HSE06 on r2SCAN geometries predicts that an In atom (bonded to 5 O; 3.74 Å from the defect) at an O vacancy holding one H (charge +1; as H on metal; the missing O was bonded to 1 In, 1 Ga and 1 Zn; nearest metals Ga at 1.5 Å, Zn at 2.4 Å, In at 3.3 Å, Zn at 3.4 Å and Zn at 3.4 Å) in amorphous InGaZnO<sub>4</sub> with a low mass density of 5.24 g cm⁻³ (remark: such values missed their lab check, which had only other elements; a learned potential made the glass) has a quadrupole coupling C_Q of ¹¹⁵In of 229 MHz.

DFT-r2SCAN predicts that an In atom (bonded to 6 O; 3.38 Å from the defect) at an O vacancy holding two H (charge 0; as two H on metals; the missing O was bonded to 2 In and 2 Zn; nearest metals In at 2.1 Å, Zn at 2.2 Å, Zn at 2.3 Å, In at 2.3 Å and Zn at 3.3 Å) in amorphous indium-zinc oxide (2:1 In:Zn) (remark: such values missed their lab check, which had only other elements; a learned potential made the glass) has a quadrupole coupling C_Q of ¹¹⁵In of -279 MHz and a field-gradient asymmetry η of 0.76.

HSE06 on r2SCAN geometries gives an In atom (bonded to 5 O at 2.08 to 2.23 Å) (the lower in coupling of 2 such) in amorphous In-Ga-Zn oxide (In:Ga:Zn = 10:1:1) (defect-free, quenched sample 4) (remark: such values missed their lab check, which had only other elements; a learned potential made the glass) a quadrupole coupling C_Q of ¹¹⁵In of -193 MHz.

LAK on r2SCAN geometries predicts that an In atom (neighbours O at 2.02, 2.09, 2.10, 2.19 and 2.29 Å; nearest metal In at 3.22 Å; 2.44 Å from the defect) at an O vacancy (charge +2; the missing O was bonded to 1 In and 2 Ga; nearest metals Ga at 2.1 Å, In at 2.4 Å, Ga at 2.6 Å, In at 3.3 Å and In at 3.3 Å) in amorphous indium-gallium oxide (2:1 In:Ga) (remark: such values missed their lab check, which had only other elements; a learned potential made the glass) has a quadrupole coupling C_Q of ¹¹⁵In of -307 MHz and a field-gradient asymmetry η of 0.50.

HSE06 on r2SCAN geometries predicts that an In atom (with a share of the trapped electrons; neighbours O at 2.12, 2.18, 2.20 and 2.33 Å; nearest metal In at 2.98 Å; 1.92 Å from the defect) at an O vacancy (charge 0; the missing O was bonded to 4 In; nearest metals In at 1.7 Å, In at 1.9 Å, In at 2.4 Å, In at 2.7 Å and In at 3.6 Å) in amorphous mixed oxide of indium, gallium and zinc in the atomic proportions 2:1:1 (remark: such values missed their lab check, which had only other elements; a learned potential made the glass; the sign means little, as η is near 1) has a quadrupole coupling C_Q of ¹¹⁵In of 136 MHz and a field-gradient asymmetry η of 0.91.

DFT-r2SCAN predicts that an In atom (bonded to 6 O; 2.63 Å from the defect) at interstitial H (charge +1; as a hydroxyl; nearest metals In at 2.4 Å, In at 2.5 Å, In at 2.6 Å, In at 2.8 Å and In at 3.3 Å) in amorphous indium-zinc oxide (5:1 In:Zn) (remark: such values missed their lab check, which had only other elements; a learned potential made the glass) has a quadrupole coupling C_Q of ¹¹⁵In of 296 MHz and a field-gradient asymmetry η of 0.72.

HSE06 on r2SCAN geometries predicts that an In atom (bonded to 6 O at 2.09 to 2.54 Å) in In<sub>2</sub>O<sub>3</sub> in the amorphous state (quenched sample no. 2, free of defects) (remark: such values missed their lab check, which had only other elements; a learned potential made the glass) has a quadrupole coupling C_Q of ¹¹⁵In of 196 MHz.

HSE06 on r2SCAN geometries gives an In atom (bonded to 5 O; 2.64 Å from the defect) at interstitial H (charge +1; as a hydroxyl; nearest metals In at 2.6 Å, In at 2.6 Å, In at 2.7 Å, In at 2.8 Å and In at 2.8 Å) in amorphous indium-zinc oxide (1:1 In:Zn) (remark: such values missed their lab check, which had only other elements; a learned potential made the glass; includes a lasting rearrangement of the glass) a quadrupole coupling C_Q of ¹¹⁵In of -192 MHz.

DFT-r2SCAN predicts that an In atom (bonded to 5 O; 3.28 Å from the defect) at an O vacancy holding two H (charge +2; as one H on metal and a hydroxyl; the missing O was bonded to 3 In and 1 Zn; nearest metals Zn at 2.1 Å, In at 2.1 Å, In at 2.2 Å, In at 2.7 Å and Zn at 2.8 Å) in amorphous indium-zinc oxide (1:3 In:Zn) (remark: such values missed their lab check, which had only other elements; a learned potential made the glass) has a quadrupole coupling C_Q of ¹¹⁵In of 203 MHz and a field-gradient asymmetry η of 0.77.

HSE06 on r2SCAN geometries predicts that an In atom (bonded to 5 O at 2.08 to 2.17 Å) in amorphous mixed oxide of indium, gallium and zinc in the atomic proportions 5:1:3 (quenched sample no. 2, free of defects) (remark: such values missed their lab check, which had only other elements; a learned potential made the glass; the sign means little, as η is near 1) has a quadrupole coupling C_Q of ¹¹⁵In of -227 MHz.

HSE06 on r2SCAN geometries predicts that an In atom (bonded to 6 O; 3.99 Å from the defect) at interstitial H (charge -1; as H on metal; nearest metals Ga at 1.6 Å, Zn at 1.9 Å, Zn at 2.3 Å, In at 3.0 Å and Zn at 3.2 Å) in amorphous mixed oxide of indium, gallium and zinc in the atomic proportions 1:1:2 (remark: such values missed their lab check, which had only other elements; a learned potential made the glass; usually not the lowest form at this charge; includes a lasting rearrangement of the glass; the sign means little, as η is near 1) has a quadrupole coupling C_Q of ¹¹⁵In of 235 MHz.

HSE06 on r2SCAN geometries gives an In atom (bonded to 6 O; 3.68 Å from the defect) at an O vacancy (charge 0; the missing O was bonded to 3 In and 1 Zn; nearest metals Zn at 1.9 Å, In at 2.0 Å, In at 2.1 Å, In at 2.3 Å and In at 3.7 Å) in amorphous mixed oxide of indium, gallium and zinc in the atomic proportions 4:1:1 (remark: such values missed their lab check, which had only other elements; a learned potential made the glass; it may ionize in a larger cell) a quadrupole coupling C_Q of ¹¹⁵In of 111 MHz.